r2SCAN meta-GGA run on InGaZnO4 in the amorphous phase, Ga atom (with a share of the trapped electrons; neighbours O at 1.86, 1.89 and 1.96 Å; nearest metal In at 2.74 Å; 2.82 Å from the defect) at interstitial H (charge -1; as a hydroxyl; nearest metals Ga at 2.5 Å, Ga at 2.7 Å, In at 2.7 Å, Zn at 2.7 Å and Ga at 2.8 Å) (remark: a learned potential made the glass; it may ionize in a larger cell; metals trap two of the electrons, and in HSE06 such forms are almost never as stable as charge +1; includes a lasting rearrangement of the glass) finished: increase in s-electron count within the atomic sphere relative to the same atom without the defect = 0.12